DFT results

Crystal	Case	Theory	Remark	Result
nitrided SiO2 on Si(001)	O atom (bonded to 2 Si at 1.62 to 1.66 Å with an angle of 144°; 3.2 Å from the defect's centre; 1.7 Å into the amorphous SiO2 from the interface) at a Si dangling bond (backed by three Si, a model of the Pb1 centre) (charge -1; 0.3 Å into the Si from the interface) in a stack	HSE06 ΔSCF	atoms' shifts narrowly missed their lab check; one small model of the interface	XPS binding-energy shift of O 1s from the same atom's defect-free value -0.83 eV
Ir(111)-(2×2)-O (θ = 1/4, fcc sites)	C atom (bonded to 3 H and N; C-N 1.35 Å; one of 2 alike) of intact adsorbed ZrCp(NMe2)3, adsorbed at an areal density of 0.98/nm²	RPBE ΔSCF on r²SCAN+rVV10 geometries	not checked against measurements	C 1s core-electron binding energy shift ΔCEBE relative to C with 3 H and N as bonded neighbours in ZrCp(NMe2)3 vapour, after adding the work function of the surface without the adsorbate -0.72 eV